DFT results

SCAN+rVV10 gives Ir7Ni (Fm-3m) a density of states within about 0.2 eV of the Fermi energy of 0.759 states/eV per atom, a spin polarisation in the vicinity of the Fermi level of -4.99 % and a largest single-site spin moment (m_max) of 1.136 Bohr magnetons.
r2SCAN predicts that Mn2Ni3 (R-3m) (-3.6% biaxial strain parallel to (10-10), zero out-of-plane strain) (remark: doubtful) has a density of states within about 0.2 eV of the Fermi energy of 1.225 states/eV per atom and a largest single-site spin moment (m_max) of 1.176 Bohr magnetons.